{"compound": "interphase-boundary diffusion of Sn along coincidence-matched Rh(111)/O-terminated α-quartz SiO2(0001)", "system": "commensurate 13:4 interface supercell, rotated 13.9°, SiO2 strained -1.5%/-1.5%", "method": "r²SCAN", "remark": "this method missed its lab check; an idealized interface; metastable, as the host can rebuild around the defect; may depend on the cell's width", "migration barrier of the Sn interstitial or interstitialcy (along [-101]) [eV]": 3.05, "migration barrier of the Sn interstitial or interstitialcy (along [1-21]) [eV]": 3.05}